HSE06 on r2SCAN geometries predicts that an O atom (bonded to 1 In, 1 Ga and 1 Zn at 1.80 to 2.17 Å) in low-density non-crystalline InGaZnO4 (mass density 5.53 g/cm³) (non-defective cell, melt-quench realization 1) (remark: such values missed their lab check; a learned potential made the glass) has a C_Q (e²qQ/h) of ¹⁷O of 5.70 MHz.